Calculated properties

Calculations on AsCuHSr in P4/nmm with r2SCAN+rVV10 yield a formation energy of -0.65 eV/atom.
Calculations on Nb4O8Sr3Te in C2/m with PBEsol yield a shear modulus of 56 GPa and a Young's modulus of 145 GPa.
With Boltzmann equation in PET-OMAD, on a structure that the potential relaxed and DFT didn't, we obtain for the cadmium telluride CdTe2 in Pa-3 (temperature: 300) a mean lattice thermal conductivity at 300 K by the Boltzmann equation in a learned potential of 0.88 W/(m K), a lattice thermal conductivity in its best direction at 300 K by the Boltzmann equation in a learned potential of 0.88 W/(m K), a lattice thermal conductivity in its worst direction at 300 K by the Boltzmann equation in a learned potential of 0.88 W/(m K), a ratio of the best direction's lattice thermal conductivity to the worst's at 300 K by the Boltzmann equation in a learned potential of 1.00, a mean lattice thermal conductivity with one isotope of each element at 300 K by the Boltzmann equation in a learned potential of 0.88 W/(m K) and a mean width of the phonons, as a share of their frequency, at 300 K by the Boltzmann equation in a learned potential of 6.24 %.
Calculations on As6KRbSi6 in Cm with r2SCAN+rVV10 yield a density of 3.39 g/cm³, an energy above competing phases of 24 meV/atom and a cohesive energy of 3.81 eV/atom.